Simulation summary

At the PBEsol on HSE06 geometries level, a defect pair of an O self-interstitial and Hf-site W (O(i)–W(Hf)) in HZO [Pc] (polar orthorhombic phase, Hf and Zr in alternate (001) planes, charge -1, spin 1/2, about C1 symmetry, nucleus: O with 1 W at 1.85 Å and 2 Zr at 2.30 to 2.38 Å, part of the defect, 1.85 Å from the atom with the most spin) shows a ¹⁷O isotropic hyperfine coupling constant of 2.22 MHz, an A_dip(¹⁷O) (A∥ = A_iso + 2A_dip) of 1.77 MHz, a nuclear quadrupole coupling constant of ¹⁷O of 3.15 MHz and a ∫(ρ↑ − ρ↓) dV over the atom's Voronoi cell of 0.003 electrons.
According to binary-encounter-Bethe (BEB) theory on G0W0 levels//ωB97X-D3(BJ), gaseous SiCl3(dmae) (name: trichloro(2-dimethylaminoethoxy)silane) (remark: not checked against measurements) has a total cross section for ionization by electron impact at 10 eV of 0.134 Å², a total cross section for ionization by electron impact at 12 eV of 0.563 Å², a total cross section for ionization by electron impact at 15 eV of 3.29 Å², a total cross section for ionization by electron impact at 20 eV of 9.58 Å², a total cross section for ionization by electron impact at 30 eV of 18.8 Å² and a total cross section for ionization by electron impact at 50 eV of 26.4 Å².
According to DFT-LDA, zinc blende Zn0.67Mg0.33O with S on 2.08% of the anion sites (stress-free, one quasi-random Zn32Mg16O47S cell) (remark: not checked against measurements) has a ΔE relative to wurtzite of 22.4 meV per formula unit.
According to B2GP-PLYP-D3(BJ)//ωB97X-D3(BJ), the gas-phase fragmentation Nb(t-C4H9)Cl4 → NbCl4 + t-C4H9 (remark: not checked against measurements) has an energy required to break the bond at T = 0 K of 1.40 eV.